Simulation summary

cubic Y2O3 (Ia-3), N on O's site next to Si on Y's site, charge -1, spin 1/2, on the Y site with 6 O at a mean 2.28 Å, about C1 symmetry, nucleus: Si with 3 O at 1.69 to 1.73 Å and 1 N at 1.74 Å, part of the defect, 3.77 Å from the atom with the most spin by r2SCAN on HSE06 geometries (remark: this charge is never the stable one; the isotropic part lacks core polarization) → ²⁹Si a_iso -19.1 MHz, ²⁹Si dipolar hyperfine coupling T (A∥ = a_iso + 2T) -0.85 MHz
β-silicon carbide, Fe incorporated on the Si sublattice, 3C polytype, charge 0, spin 2, about C3v symmetry, nucleus: Fe with 4 C at 1.97 to 1.99 Å, part of the defect and with the most spin by DD-PBE0 on HSE06 geometries (remark: may be spin-contaminated) → Voronoi spin population of the atom 3.424 electrons
bare (101) surface of anatase TiO2, Si atom (in Cl3Si; bonded to 3 Cl, and to O of the surface) of reacted SiCl4 (split into Cl3Si (on O and Ti) and Cl (on Ti)), coverage 0.86 per nm² by PBEsol ΔSCF on r2SCAN+rVV10 geometries (remark: its lab check passed, but had no case like this; other products may be lower) → binding energy Eb of the silicon 2p3/2 level with respect to the vacuum level of the surface without adsorbates (calibrated to one measured line) 108.57 eV
IrCl3 + SiH2Cl2 → Ir(SiH2Cl)Cl4 (gas phase, oxidative addition) by r2SCAN-D4//ωB97X-D3(BJ) (remark: the same calculation in ωB97M-V missed its lab check on activation energies; strong spin-orbit coupling is left out) → enthalpy barrier at 298 K with respect to the free reactants on the triplet potential energy surface -24.9 kJ mol⁻¹
clean (110)-oriented GaAs surface, surface Ga atom (bonded to 2 As, and to F and N of the adsorbate; 0.2 Å below the adsorbate-free surface's top heavy atom) beside reacted NF3 (split into FN (on As and Ga) and 2 × F (on Ga)), coverage 0.74 per nm² by r2SCAN on r2SCAN+rVV10 geometries (remark: other products may be lower) → Bader effective charge of gallium in the ground state 1.25 e, Bader charge on Ga in the core-hole state, including the charge of the hole 1.34 e
2H-molybdenum diselenide, Be incorporated on the Mo sublattice by r2SCAN+rVV10 with HSE06 band edges → (0/-1) CTL above the VBM 0.28 eV, (0/-1) CTL below the CBM 1.11 eV, (-1/-2) CTL above the VBM 1.02 eV, (-1/-2) CTL below the CBM 0.37 eV
a bilayer of GaSe-type Ga2SeTe (Te-Ga-Ga-Se from the bottom) on GaSe-type Ga2SeTe (Se-Ga-Ga-Te from the bottom) with its upper layer shifted 5/12 of the cell's long diagonal from AbbA AbbA stacking, sites lettered from the bottom, anions in capitals, AbbA BccB is at 1/3 by r2SCAN+rVV10 (remark: not checked against measurements) → stacking energy relative to AbbA BccB 8.60 meV per unit cell, vdW gap d_vdW (atomic plane to atomic plane) 3.669 Å, potential step ΔV (upper minus lower vacuum) -18.0 mV
α-cristobalite SiO2(101) with 4.9 single silanols per nm², O atom (in C3H9O5Si; bonded to O and Si) of the adsorbed product of the step O-SiMe(OMe)2* + O3 → O-Si(OMe)2(OOOMe)* (earlier: SiMe(OMe)3 binds at O-H and loses OMe as MeOH), coverage 0.61 per nm² by HSE06 ΔSCF on r2SCAN+rVV10 geometries (remark: not checked against measurements; the product may have lower forms; less sure, as electrons probably drifted into a level that the hole pulls down) → O 1s binding energy shift relative to O bonded to O in gas-phase O3 -3.19 eV